First-principles data

Within r2SCAN meta-GGA, K3Rh3Te5Se (space group Cm) is found to have a ΔH_f of -0.75 eV atom⁻¹.
Within r2SCAN+SOC, Lu3Sb2S (space group P-3m1) is found to have a ΔH_f of -1.47 eV atom⁻¹.
TiAuB (space group P-3m1) was studied in RPA@r2SCAN, where its ΔH_f equals -0.63 eV atom⁻¹.
GePbSi3C4Sn (space group P1) was studied in DFT (PBEsol), where its ΔH_f equals 0.43 eV atom⁻¹.
Within DFT (PBEsol), Ir2Co5NiGe4 (space group Fmm2) is found to have a ΔH_f of -0.11 eV atom⁻¹.
Within HSE06 hybrid DFT, TaIrSi (space group F-43m) is found to have a ΔH_f of -0.94 eV atom⁻¹.
Within r2SCAN+SOC, Zr2TiHfN4 (space group P3m1) is found to have a ΔH_f of -1.83 eV atom⁻¹.
Within optB88-vdW, HfMn2Pt9 (space group P-3m1) (remark: doubtful: it includes the strain energy of another functional's geometry) is found to have a ΔH_f of -0.57 eV atom⁻¹.